RPBE//PBE0-D3(BJ) gives the gas-phase reaction Cu(iPr-amd) → CuH + CH3CH(CH3)NC(CH3)NC(CH3)CH3 (iPr-amd: N,N'-diisopropylacetamidinate) (remark: the same calculation in ωB97M-V missed its lab check on main-group barriers; the saddle lies below the separated products) an activation enthalpy at 298 K (one step) of 42.5 kJ/mol.
PBEsol ΔSCF on r²SCAN+rVV10 geometries gives a surface O atom (bonded to Si, and to Ta of the adsorbate; 0.4 Å below the adsorbate-free surface's top heavy atom; one of 3 alike) beside the adsorbed product of the step O-H* + (O)2TaCl3* → (O)3TaCl2* + HCl (earlier: TaCl5 binds at O-H and loses Cl as HCl, then the grafted group loses Cl as HCl to another O-H) on SiO₂ (amorphous, 4.1 surface OH per nm²) (coverage = 0.69/nm2) (remark: its lab check passed, but had no case like this; one small patch, and a learned potential made the glass; the surface is metastable, as it has a lower form; the product may have lower forms) an O 1s binding energy (referenced to the vacuum level of the adsorbate-free surface, calibrated to one measured line) of 537.79 eV and a binding energy offset of the oxygen 1s photoemission peak from the substrate's own peak of -0.37 eV.